{"compound": "cubic molybdenum (Mo)", "space_group": "#229", "system": "cleavage along a (100) plane doped with Mg at Mo sites, Mg coverage 2.52 atoms nm⁻² or 1 per 4 primitive 1×1 cells, no net cell charge, cleavage through a 1.58 Å interlayer gap", "method": "r²SCAN", "remark": "r2SCAN probably overstates the clean faces' magnetism", "rigid-body separation energy E_sep at a crack opening of 2.2 Å [J m⁻²]": 5.548, "rigid separation energy in the large-separation limit [J m⁻²]": 6.607}
{"compound": "rhombohedral lithium tantalate (LiTaO3)", "space_group": "#161", "system": "cleavage along the (01-12) plane, isostructural with LiNbO3, split between atomic planes initially 1.03 Å apart, exposing Li on one face and O on the opposite face", "method": "r²SCAN", "remark": "may depend on the slab's thickness", "rigid separation energy in the large-separation limit [J m⁻²]": 3.656}